We ran a collision-limit estimate on r2SCAN-D4//PBE0-D3(BJ) with Lindemann falloff on the gas-phase reaction SiI4 → SiI3 + I (remark: not checked against measurements) and found that its lg(k<sub>upper</sub> / s⁻¹) at 300 °C, 100 Pa of N<sub>2</sub> is -7.5. When Sn<sub>4</sub>Au<sub>3</sub>Li (P6<sub>3</sub>mc, no. 186) (crystal structure from r2SCAN) is calculated with r2SCAN + Boltzmann transport with a constant mean free path (remark: this method missed its lab check; so anisotropic that a polycrystal's value can lie far from the mean), the ordinary low-field Hall coefficient R<sub>H</sub> for B ∥ a at 295 K (negative for electrons) is 0.628 ×10⁻¹⁰ m³/C, the normal Hall coefficient at 295 K in a weak magnetic field parallel to c (negative for n-type conduction) is 5.51 ×10⁻¹⁰ m³/C and the ordinary ⟨R<sub>H</sub>⟩ (295 K, B → 0, orientation average) is 2.25 ×10⁻¹⁰ m³/C. We ran ωB97X-D3(BJ) on gaseous ZrCpH2 (name: (cyclopentadienyl)dihydridozirconium) and found that its shortest central atom–ligand distance d(Zr–C) is 2.432 Å, its longest Zr(center)–C(ligand) distance is 2.516 Å, its distance between the central Zr atom and a coordinating H atom is 1.904 Å, its minimum Cp–Zr–H angle is 112 degrees, its widest angle at zirconium between a cyclopentadienyl ring centroid and hydrogen is 118 degrees and its H-Zr-H bond angle is 122 degrees. When the reaction N-H* + Ru(cymene)(chd) → N-Ru(cymene)(chd·H)* (Ru(cymene)(chd) = (1,3-cyclohexadiene)(p-cymene)ruthenium) at a full inhibitor layer of acetylacetone (enol) (bound by Hacac + NH2* → C5H7O2* + NH3; 3.4 per nm²) on a-Si<sub>3</sub>N<sub>4</sub> with 4.3 NH<sub>2</sub>/nm² and 4.3 NH/nm² (1.16 nm² periodic slab model) is calculated with r2SCAN+rVV10 (remark: not checked against measurements; from a constrained structure, not a true saddle; its edge-sharing tetrahedra may be unusually reactive; one patch of a glass that a learned potential made; the slab has a lower form), the transition-state energy relative to the separated reactants is 5.13 eV, the ΔE‡ (from the adsorbed state) is 5.95 eV and the change in transition-state energy on inhibition, inhibited minus uninhibited, most favourable site on each surface is 4.49 eV. We ran r2SCAN+rVV10 on ferroelectric t-BaTiO<sub>3</sub>(001) (P4mm) between (001)-oriented gold plates with no voltage across them (17 cation planes thick, ending in TiO2, fcc Au strained to fit the film, abrupt single-domain model, planes counted from the interface that the polarization points away from) (remark: not checked against measurements) and found that its average Bader charge of the cations in cation plane 13 is 2.28 e, its average Bader charge of the cations in cation plane 14 is 1.56 e, its average Bader charge of the cations in cation plane 15 is 2.29 e, its average Bader charge of the cations in cation plane 16 is 1.56 e and its average Bader charge of the cations in cation plane 17 is 2.24 e. We ran PBE0-D3(BJ) on r2SCAN+rVV10 geometries on the reaction Zr-O + H2O → Zr-OH + H-O of one molecule with one Zr-O bond in glassy ZrSiO<sub>4</sub> (for one 2.07 Å Zr–O bond chosen for its low-energy transition state, attacked Zr coordinated by 5 O, leaving O by 3 Zr, Zr–O–Zr angles 99° and 155° to that bond) (remark: the same calculation in r2SCAN+rVV10 missed its lab check on reaction energies; a learned potential made the glass; other bonds change too; the search is unsure in glasses with a metal; the attacked bond doesn't fully break) and found that its energy of reaction from the separated gas molecule and glass, negative when energetically favored is -1.12 eV. When an O atom (neighbours Ga at 1.79 Å (which has 4 O), Ga at 1.89 Å (3 O), Ga at 2.00 Å (5 O); 2.77 Å from the defect) at an O vacancy holding one H (charge +1; as H on metal; the missing O was bonded to 2 In and 2 Ga; nearest metals In at 2.2 Å, Ga at 2.4 Å, Ga at 2.4 Å, In at 2.8 Å and Ga at 3.4 Å) in amorphous InGaO_x (In/Ga = 1/1) is calculated with HSE06 on r2SCAN geometries (remark: such values missed their lab check; a learned potential made the glass), the ¹⁷O C_Q is 6.21 MHz and the electric field gradient asymmetry parameter is 0.64. When the reaction O-ZrCl3* + NH3 → O-ZrCl2(NH2)* + HCl (co-reactant's ligand exchange; following O-H* + ZrCl4 → O-ZrCl3* + HCl; the grafted Zr is bonded to one O and one OH of the surface) on α-cristobalite SiO2(101) with 4.9 single silanols per nm² (1.63 nm² cell) is calculated with r2SCAN+rVV10 (remark: not checked against measurements), the reactant adsorption energy (negative if bound) is -1.21 eV, the net reaction energy including product desorption, from separated reactants to separated products is 0.96 eV, the ΔE<sub>rxn</sub> from the separated reactants to the separated products, at the most favourable site found is 0.88 eV, the reaction energy from separated reactants to adsorbed products, before desorption is 0.62 eV and the desorption energy of the gas-phase product is 0.34 eV. When an unsupported 6-cation-layer Hf<sub>0.5</sub>Zr<sub>0.5</sub>O<sub>2</sub> (110) slab cleaved from the tetragonal P42/nmc phase (indexing cell: 3.6 × 3.6 × 5.2 Å, cation order: alternating Hf/Zr planes, biaxial strain: -3%, adsorbates: none) is calculated with r2SCAN+rVV10 (remark: not checked against measurements; it may have no barrier to the lower form; only metastable), the average cation Bader charge in cation layer 1 from the surface (averaged over both surfaces) is 2.59 e, the average cation Bader charge in cation layer 2 from the surface (averaged over both surfaces) is 2.67 e and the average cation Bader charge in cation layer 3 from the surface (averaged over both surfaces) is 2.67 e. When CH<sub>3</sub>C(C)CO(a) → CH<sub>3</sub>CC(a) + CO(a) on the ruthenium (0001) surface is calculated with optB88-vdW//rev-vdW-DF2 (remark: not checked against measurements), the reaction energy relative to isolated adsorbed species, without coadsorbate interactions is -0.50 eV. We ran r2SCAN+rVV10 on the band of the antisymmetric stretch of H bonded to B and Si (mixed with the symmetric stretch of H bonded to B and Si; one mode per cell) at the reacting site after the step B2H6(g) → BH3* + BH3(g) (at the two atoms of one dimer (bare Si and bare Ge)) on Si(001)-(2×1) surface terminated with hydrogen except at the reaction site (slab model with a cell area of 2.4 nm²) (remark: the product may have lower forms) and found that its harmonic vibrational frequency is 1332 cm^-1 and its harmonic frequency with H replaced by D is 948 cm^-1. We ran optB88-vdW//rev-vdW-DF2 on surface decomposition of Mo(OH)Cl<sub>4</sub>* to MoOCl<sub>4</sub>* + H* on the Si termination of tetragonal-phase MoSi<sub>2</sub>(112) (remark: the same calculation in rev-vdW-DF2 missed its lab check) and found that its transition-state energy relative to the adsorbed reactant is 1.19 eV.